DFT results

formula; symmetry; functional; modulus of rigidity (G) [GPa]; Young's modulus [GPa]
CoMnO4; Pmm2, #25; r²SCAN+U+rVV10; 60; 149
Be2Si2C3; I-4m2, #119; r2SCAN; 218; 493
Co3NiAlSi3; R3; r2SCAN; 123; 311
Ta3AuAl2C; Fd-3m; r2SCAN; 124; 311
Nb4O5; P42/nmc, #137; r²SCAN+rVV10; 128; 328
Tl2O; P63/mmc, #194; r²SCAN+rVV10; 14; 36
Mg27Ni8TcO36; P4/mmm, #123; r²SCAN+U; 125; 304
BeInAl2AsSe4; P1, #1; r²SCAN+rVV10; 29; 73
HgPt4Te3; P63/mmc, #194; r2SCAN; 13; 34
Ni7Pt2B8; C2/m; r2SCAN; 76; 208
Sc3Se4; Cmmm; r2SCAN; 46; 111
Sr4SnO6; R-3c, #167; r2SCAN; 53; 134
TiMo2In2C2; P63/mmc, #194; r2SCAN; 84; 216
Mg5Ta4O15; P1, #1; PBEsol; 89; 227
Ca2Y2HfSi3O13; P-1, #2; r²SCAN+rVV10; 57; 147
pyrochlore Bi2Zr2O7; -; r2SCAN; 77; 199
Cs2MgO2; Ibam; r2SCAN; 8; 23
Cd5In2Sn5O18; P21/m, #11; r2SCAN; 77; 203
CoCu4Ge; P21/m, #11; r2SCAN; 48; 128
CaMo4Ru45Os6; P-6m2, #187; r2SCAN; 183; 462
SrBi2O4; C2/m, #12; r²SCAN+rVV10; 21; 51
CoNi3N; Pm-3m, #221; r2SCAN; 71; 192
TaNi12Ge3; P4/mmm, #123; r2SCAN; 101; 264
KHf4Nb2N9; P2/m, #10; r2SCAN; 90; 225